When an ultrathin sheet of GeSb$_2$Se$_2$Te$_2$ (-1.5% biaxial strain in its plane) is calculated with GGA-PBE, the electron effective mass m* is 0.35 m_0. We ran rSCAN on Al6AsP2Sb3 (space group Cm) and found that its electron effective mass m* is 0.16 m_0. We ran r²SCAN on NbTaK$_2$O$_6$ (space group No. 160) (+0.75% biaxial strain in the (0001) plane) and found that its electron effective mass m* is 0.71 m_0. When SnGeSTe (space group R3m) is calculated with GGA-PBEsol, the electron effective mass m* is 0.30 m_0. We ran r²SCAN on Au$_3$Y$_3$Sb$_4$ (space group No. 220) and found that its electron effective mass m* is 0.27 m_0. We ran GGA-PBEsol on MgCaGe (space group No. 216) and found that its electron effective mass m* is 0.33 m_0. We ran r²SCAN on GaB2N2P (space group P3m1) and found that its electron effective mass m* is 0.31 m_0. We ran GGA-PBE on SnCd$_2$MgS$_4$ (space group No. 156) and found that its electron effective mass m* is 0.82 m_0. When scandium tantalate (space group No. 109) is calculated with GGA-PBE, the electron effective mass m* is 0.94 m_0. When TiZrHf$_2$O$_8$ (space group No. 10) (+1% uniaxial strain along [001]) is calculated with WC (remark: doubtful), the electron effective mass m* is 1.45 m_0. We ran BLYP on tetragonal H₂KLiS₂ (space group No. 115) and found that its electron effective mass m* is 0.52 m_0. We ran WC on ordered Na$_{0.5}$Li$_{0.5}$S (space group No. 156) and found that its electron effective mass m* is 0.51 m_0.